Calculated properties

DFT-r2SCAN gives Sr5Cu2Zn5 (space group C2/m) a ρλ figure of merit along the worst transport axis of 31.6 ×10⁻¹⁶ Ω m².